{"formula": "Si(110) with a TiAl₃ overlayer", "xc": "r2SCAN", "interface energy [J m⁻²]": 0.92}
{"formula": "InAlAs₂(001) with a ScPd overlayer", "xc": "r2SCAN", "interface energy [J m⁻²]": 0.03}
{"formula": "GaN(0001) with a ZrN overlayer", "xc": "r2SCAN", "interface energy [J m⁻²]": 0.66}
{"formula": "Si(111) with an OsO₂ overlayer", "xc": "r2SCAN", "interface energy [J m⁻²]": -4.63}
{"formula": "α-Ga₂O₃(0001) with a ZrNi₂Si₂ overlayer", "xc": "r2SCAN", "interface energy [J m⁻²]": -1.93}
{"formula": "diamond(100) with a PdBi₂ overlayer", "xc": "r2SCAN", "interface energy [J m⁻²]": 4.39}
{"formula": "Si(100) with a Ru₂Si overlayer, with As segregated at the interface", "xc": "r2SCAN", "interface energy [J m⁻²]": -0.10}
{"formula": "c-BN(001) with a Ru₂Si overlayer", "xc": "r2SCAN", "interface energy [J m⁻²]": 4.38}